Q: What does rev-vdW-DF2 give for the elementary step SiI₂N(CH₃)₂* + * → N(CH₃)₂* + SiI₂* on Si-terminated TaSi₂(10-12)?
A: The N-Si distance in the transition state (breaking bond) is 2.74 Å, the magnitude of the transition state's imaginary frequency (rigid slab) is 142 cm-1, the net Bader charge on the adsorbate in the transition state is -0.89 e and the zero-point correction to the forward barrier is -0.05 eV.

Q: What does HSE give for an O atom (bonded to 3 Hf at 2.06 to 2.15 Å; 3.7 Å from the defect's centre; 2.6 Å into the amorphous HfO2 from the interface) at an O vacancy (charge 0; 4.2 Å into the amorphous HfO2 from the interface) in a stack of HfO₂ on (001)-oriented Si (remark: one small model of the interface)?
A: The intrinsic-atomic-orbital (IAO) charge of O (ground state) is -0.77 e.

Task: estimate the r²SCAN result for Zn on B's site in zinc-blende BP.
Answer: Bader charge of the Zn atom (defect charge -1) 0.46 e

Q: What does RPBE//r2SCAN+rVV10 give for the reaction RuO4 → RuO3* + O* on ruthenium (0001) surface with an ordered (2×2) oxygen adlayer in hcp hollows at 1/4 monolayer coverage (surface cell area 1.01 nm²) (remark: r2SCAN+rVV10 missed its lab check on barriers; its electronic state is in doubt)?
A: The transition-state energy (relative to the separated reactants) is -1.00 eV.

Q: What does r2SCAN+rVV10 give for the reaction Ru(tmm)(CO)3 → Ru(tmm)(CO)2* + CO (Ru(tmm)(CO)3 = tricarbonyl(trimethylenemethane)ruthenium) at a full inhibitor layer of pivalic acid (bound by tBuCOOH + NH2* → C5H9O2* + NH3; 3.4 per nm²), less one molecule per cell, on amorphous Si₃N₄ with 4.3 NH₂ and 4.3 NH per 100 Å² of surface (surface cell area 1.16 nm²) (remark: an unconfirmed saddle; one patch of a glass that a learned potential made; the slab has a lower form)?
A: The Bader charge of the reacting N atom at the transition state is -1.56 e, the Bader charge of the reacting Ru atom at the transition state is 0.86 e and the Bader charge of the reacting C atom at the transition state is 1.12 e.

Task: estimate the HSE result for N_O in low-density a-InGaZnO₄ (5.53 g/cm³) (oxygen position formerly bound to one gallium (1.85 Å) and two zinc atoms (1.87, 1.97 Å)) (remark: a learned potential made the glass; not checked against measurements, and a related check on crystals missed; the RPA puts such levels lower in energy; one site in one model).
Answer: transition level below conduction band (+1/-1) 0.45 eV

Task: estimate the r²SCAN result for a Mo-for-Al substitution (MoAl) in α-Al₂O₃ (charge-state-specific ground-state geometry) (remark: not checked against measurements).
Answer: relaxation volume (charge 0) 9.3 Å³

Q: What does PBEsol ΔSCF on r2SCAN+rVV10 geometries give for an F atom (in F3Si; bonded to Si, and to Hf of the surface) of reacted SiF4 (split into F3Si (on Hf and O) and F (on Hf)) on bare monoclinic HfO2(-111) (coverage 0.76 per nm²) (remark: its lab check passed, but had no case like this; other products may be lower)?
A: The core-level F 1s binding energy (from the vacuum level of the adsorbate-free surface, calibrated to one measured line) is 692.90 eV.